Computed values

crystal & symmetry & functional & incompressibility [GPa] \\
\hline
CdInPSe & R3m & MACE-MPA-0 (machine-learned potential) & 52 \\
V$_{2}$Co & I4/mcm & MACE-MPA-0 (machine-learned potential) & 170 \\